DFT results

With RPBE, we obtain for Al diffusion along the Σ5 (310)[001] symmetric tilt grain boundary in fcc Cu (remark: the same calculation in r2SCAN missed its lab check; may depend on the cell's width) an E_m(Al_i) along [1-30], interstitial or interstitialcy of 0.67 eV.